Computed values

DFT (r2SCAN) run on FeIr2 (space group P-3m1) finished: mean interband ε2 from 800 to 2500 nm = 72
DFT (r2SCAN) run on La6CoRuSn2 (space group I4/mmm) finished: mean interband ε2 from 800 to 2500 nm = 26
DFT (r2SCAN) run on Y2Ni5C3 (space group P4/mbm) finished: mean interband ε2 from 800 to 2500 nm = 33
DFT (r2SCAN) run on Rh4SnAs3 (space group Pm) finished: mean interband ε2 from 800 to 2500 nm = 23
DFT (r2SCAN) run on VW3Mo8 (space group Immm) finished: mean interband ε2 from 800 to 2500 nm = 24
DFT (r2SCAN) run on MnRhPtGa (space group I-4m2) finished: mean interband ε2 from 800 to 2500 nm = 33
DFT (r2SCAN) run on NaCl-type thulium monosulphide finished: mean interband ε2 from 800 to 2500 nm = 2.2
DFT (r2SCAN) run on Ti3MoCo2 (space group P4/mmm) finished: mean interband ε2 from 800 to 2500 nm = 46
DFT (r2SCAN) run on Ta4NiPt (space group P4/mcc) finished: mean interband ε2 from 800 to 2500 nm = 44
DFT (r2SCAN) run on TaNbPd4 (space group Pmmm) finished: mean interband ε2 from 800 to 2500 nm = 25
DFT (r2SCAN) run on RhPd5Sn2 (space group Pbam) finished: mean interband ε2 from 800 to 2500 nm = 43
DFT (r2SCAN) run on YNi2Sb2 (space group P4/nmm) finished: mean interband ε2 from 800 to 2500 nm = 33
DFT (r2SCAN) run on Sc3Zr3RuBi2 (space group P-62m) finished: mean interband ε2 from 800 to 2500 nm = 37
DFT (r2SCAN) run on Ti3Nb3Au2 (space group R32) finished: mean interband ε2 from 800 to 2500 nm = 66
DFT (r2SCAN) run on V4MoMn5 (space group P4/mmm) finished: mean interband ε2 from 800 to 2500 nm = 32
DFT (r2SCAN) run on EuCuAs (space group P63/mmc) finished: mean interband ε2 from 800 to 2500 nm = 7.9